Calculated properties

crystal	symmetry	system	functional	remark	result
TiZr2S5Se	Cm	-2.25% biaxial strain in the (001) plane	rev-vdW-DF2	-	volume 21.1 Å³ per atom
Au3Cu	#59	-	EAM (force field)	-	elastic Debye temperature 133.1 K
NbV5	#65	-	PET-OMAD-S (machine-learned potential)	-	volume 13.7 Å³ per atom
Hf3V2C4N	#160	-	AM05	doubtful: it includes the strain energy of another functional's geometry	energy of formation -0.94 eV per atom
BeCaO2	#122	+1.5% biaxial strain parallel to (001)	r²SCAN	-	onset of strong absorption (10 per μm) 6.158 eV; reflectance at 589 nm 9.273 %; refractive index at 589 nm 1.876; extinction coefficient at 589 nm 0.000; refractive index at 193 nm 2.569; extinction coefficient at 193 nm 0.366
Al3VC2P2	#164	keeping the Ti3VC2P2 lattice	HSEsol	-	calculated band gap 0.00 eV
Ni7Zn3	C2/m	spins alternating (010) planes	PBEsol	-	net moment 0.00 μB per atom
SmSeF	#129	-	r²SCAN	-	net moment 1.68 μB per atom